Simulation summary

alpha-Al₂O₃ in R-3c, rhombohedral, Y_Al-Hᵢ associate, q = -1, point group C3 by RPBE at r²SCAN's lattice -> bond length H-Al (at the defect) 1.600 Å